DFT results

crystal  space group  theory  net spin moment [Bohr magnetons per atom]
RbFeGaF6  P312  r²SCAN  0.44